HSE06 run on Mn3Pb (space group Pm-3m) (remark: not the ground state; without LO-TO splitting) finished: highest zone-center phonon = 172 cm⁻¹
MACE-MPA-0 (machine-learned potential) run on MgZn5CdS7 (space group Cm) (remark: without LO-TO splitting) finished: highest zone-center phonon = 349 cm⁻¹
CHGNet 0.3.0 (machine-learned potential) run on Zr5Ru3 (space group P4/mmm), ε = -2.25% along [110], all other strain components zero (remark: without LO-TO splitting) finished: highest zone-center phonon = 172 cm⁻¹
PBEsol run on ScHf2Cu3 (space group P4/mmm) (remark: without LO-TO splitting) finished: highest zone-center phonon = 214 cm⁻¹
vdW-DF run on Mg3SnTe4 (space group P4/mmm) (remark: without LO-TO splitting) finished: highest zone-center phonon = 207 cm⁻¹
LDA run on NiCu2In (space group P4/mmm) (remark: without LO-TO splitting) finished: highest zone-center phonon = 241 cm⁻¹
PBEsol run on In4Al2As3Sb3 (space group P3m1) (remark: without LO-TO splitting) finished: highest zone-center phonon = 331 cm⁻¹
SevenNet-l3i5 (machine-learned potential) run on Cd2AlNO2 (space group Cmc21) (remark: without LO-TO splitting) finished: highest zone-center phonon = 741 cm⁻¹